| crystal | space group | case | functional | average DOS within approximately ±0.4 eV of the Fermi level [states/eV per atom] |
|---|---|---|---|---|
| Hf4NiGe | I422 | - | WC | 1.086 |
| Ba2Pd3AgSb4 | P-4m2 | neutral H interstitial, 30-atom cell | optB88-vdW | 0.407 |
| TiNbZnSn | Pmmm | neutral niobium vacancy (V_Nb), supercell of 32 atoms | r2SCAN+SOC | 0.513 |
| ordered LaZn2Sn0.5Ge1.5 | P-4m2 | neutral lanthanum vacancy (V_La), supercell of 30 atoms | HSE12s | 0.195 |
| LaPd4P2 | P4_2/mnm | neutral nitrogen interstitial (N_i), supercell of 28 atoms | r2SCAN | 0.511 |
| Y2Au2Sn | P4_2/mnm | - | r2SCAN | 0.426 |
| Ti3Co2Al3 | P-62m | - | HSE06 | 0.265 |
| Ir4Mg3Si | Fmmm | - | HSE06 | 0.229 |